Formula & Symmetry & System & Theory & Result \\
\hline
Ag3Cu & P63/mmc & on the lattice of Pt3Cu & PBEsol & resistivity ρ at 300 K 2.2 μΩ cm \\
Al₃PtCu₂ & Cmmm, no. 65 & - & TM & D(E) averaged from about 0.2 eV below to about 0.2 eV above E_F 0.262 states/eV per atom \\